Calculated properties

Crystal & Symmetry & System & Theory & Remark & Result \\
\hline
TaNb₂Au₆Al₃ & Cmmm, no. 65 & - & HSE06 & - & mean density of states in a window of roughly ±0.4 eV centred on E_F 0.390 states/eV per atom \\
Zn₂SnPbSb₄ & I4̄, no. 82 & at 6 GPa & PET-OMat-S (machine-learned potential) & without LO-TO splitting & ω_max(Γ) 233 cm^-1 \\
ScAuOSe & Cmme, no. 67 & - & PBEsol & without LO-TO splitting & ω_max(Γ) 504 cm^-1 \\
TaTi₃CN & Imm2, no. 44 & - & PBEsol & - & mean density of states in a window of roughly ±0.2 eV centred on E_F 0.424 states/eV per atom; G_H 108.8 GPa; aggregate Young's modulus Y (VRH) 276.1 GPa; direction-averaged ω_p 2.961 eV; ρ × λ (directional average) 19.20 10⁻¹⁶ Ω m²; Poisson's ratio (Hill) 0.269 \\